| compound | symmetry | case | method | remark | binding energy of interstitial N to the vacancy (positive if they attract, without zero-point energy) [eV] | binding energy of interstitial N to the vacancy (positive if they attract, with zero-point energy) [eV] |
|---|---|---|---|---|---|---|
| Ti5Si3 | P6_3/mcm | bound N–vacancy pair, with the vacancy on the Ti site,, lowest-energy Ti site, N coordinated by 5 Ti | r2SCAN | not checked against measurements; includes the vacancy's move to another kind of site; a site further from the vacancy may bind it more | -1.09 | -1.09 |